DFT results

formula & system & functional & remark & initial-state In 1s core-level binding energy shift relative to the In average in the defect-free film [eV] & In 1s binding energy shift in the initial-state approximation, relative to the same atom without the defect [eV] \\
\hline
amorphous phase of InGaZnO4 (270 K/ps quench) & In atom (bonded to 6 O; 2.80 Å from the defect) at interstitial H (charge -1; as H on metal; nearest metals Ga at 1.7 Å, Ga at 1.8 Å, Ga at 2.5 Å, In at 2.8 Å and Ga at 3.2 Å) & r²SCAN & not checked against measurements; a learned potential made the glass; usually not the lowest form at this charge; includes a lasting rearrangement of the glass; without the cell's charged background, about 0.2 eV higher per unit of positive charge; with the core hole its sign may differ & 0.24 & 0.31 \\
amorphous 1:3:2 indium-gallium-zinc oxide & In atom (bonded to 6 O; to 5 O without the defect; 2.66 Å from the defect) at interstitial H (charge -1; as a hydroxyl; nearest metals Ga at 2.4 Å, In at 2.7 Å, In at 2.8 Å, Ga at 3.1 Å and Zn at 3.4 Å) & r²SCAN & not checked against measurements; a learned potential made the glass; metals trap two of the electrons, and in HSE06 such forms are almost never as stable as charge +1; without the cell's charged background, about 0.2 eV higher per unit of positive charge; with the core hole its sign may differ & -0.43 & -0.24 \\
amorphous indium-gallium oxide (3:1 In:Ga) & In atom (bonded to 5 O; 3.02 Å from the defect) at an O vacancy holding two H (charge 0; as two H on metals; the missing O was bonded to 1 In and 2 Ga; nearest metals Ga at 1.9 Å, Ga at 2.0 Å, In at 2.3 Å, In at 3.2 Å and Ga at 3.2 Å) & r²SCAN & not checked against measurements; a learned potential made the glass; with the core hole its sign may differ & -0.47 & -0.11 \\
amorphous 3:1:2 indium-gallium-zinc oxide & In atom (bonded to 5 O; to 6 O without the defect; 2.53 Å from the defect) at an O vacancy holding one H (charge +1; as H on metal; the missing O was bonded to 3 In and 1 Zn; nearest metals Zn at 2.0 Å, In at 2.2 Å, In at 2.5 Å, In at 2.5 Å and In at 3.6 Å) & r²SCAN & not checked against measurements; a learned potential made the glass; without the cell's charged background, about 0.2 eV higher per unit of positive charge; with the core hole its sign may differ & 0.00 & 0.48 \\